Within RPBE, a LaPb₆Bi(111) slab [Fm3̄m, No. 225] (slab: large) is found to have a DFT-RPBE adsorption energy E_ads of F of -1.74 eV.